Computed values

## model 3 of the SiO₂/Si(001) interface, Si dangling bond (backed by three Si, a centre of the Pb family) near the interface, 0.9 Å into the Si from interface 1, total charge 0, reaction: Si-H + NH3 → Si-NH2 + H2
r2SCAN + transition-state theory with a kT/h prefactor results
remark: one path at one site in one model; not checked against measurements
log10 of the ZPE-corrected forward rate constant in s⁻¹ at 125 °C: -3.0
log10 of the ZPE-corrected forward rate constant in s⁻¹ at 400 °C: 3.8
log10 k_r (s⁻¹, ZPE-corrected, T = 125 °C): -2.6
log10 k_r (s⁻¹, ZPE-corrected, T = 400 °C): 4.0

## C dangling bond back-bonded to three Si atoms near the interface of SiO₂ on the polar faces of 4H-SiC (model 3), 0.7 Å into the 4H-SiC from interface 2, the C face, (000-1), of 4H-SiC against SiO2, total charge 0, reaction: C• + H2 → C-H + H
RPBE + transition-state theory with a kT/h prefactor results
remark: one path at one site in one model; the same calculation in HSE06 missed its lab check
log10 of the ZPE-corrected forward rate constant in s⁻¹ at 125 °C: 10.7